First-principles data

r²SCAN gives In$_{2}$TlMg$_{3}$Gd$_{3}$ (P-62m) a shortest Mg–In bond length of 2.94 Å, a shortest Mg–Tl bond length of 2.98 Å and a shortest Gd–In bond length of 3.25 Å.
r²SCAN predicts that CuS (P63mc) has a Re ε$_{r}$ at 633 nm wavelength of -5.6 and an Im(ε) at 633 nm of 1.2.
r²SCAN predicts that ScAu5Zn4 (P4/mmm) has a Re ε$_{r}$ at 633 nm wavelength of -11 and an Im(ε) at 633 nm of 12.
r²SCAN gives N$_{2}$H$_{8}$Ge$_{7}$O$_{15}$ (C2/c) an electron DOS mass m$_{de}$ of 0.42 m_e, a N$_{C}$ (300 K) of 6.9e+18 per cm³, an energy separation to the next conduction band of 0.75 eV, an effective hole mass of 8.5 m_e, a hole DOS effective mass of 7.9 m_e and a valence band effective density of states N$_{v}$ at 300 K of 5.5e+20 per cm³.
r2SCAN shifted to the HSE06 gap predicts that Tm$_{4}$N$_{2}$S$_{3}$ (C2/m) (remark: 4f levels left out) has a calculated E$_{onset}$ − E$_{g}$ of 0.96 eV, a photon energy hν at the 10 per micron onset of direct absorption of 3.66 eV, a direct optical absorption coefficient α at λ = 589 nm of 0.00 per μm and a theoretical maximum power conversion efficiency of a 0.5 μm thick solar cell from direct absorption of 3.9 %.
HSE gives AgTl$_{2}$CsBr$_{4}$ (Cmcm) a calculated band gap E$_{g}$ of 3.3 eV.
r²SCAN predicts that AuRh$_{2}$Ba$_{6}$ (C2/m) has a CIELAB lightness L* of 69, a colour parameter a* of 3, a yellowness (b*) of 0.00 and a CIELAB chroma of 3.
r²SCAN predicts that Sn$_{6}$Fe$_{6}$La (P6/mmm) has a tin 5s occupation number per atom of 1.4, an occupied Sn 5s band center relative to the Fermi level of -7.78 eV, a tin 5p occupation number per atom of 2.9 and an occupied Sn 5p band center relative to the Fermi level of -3.53 eV.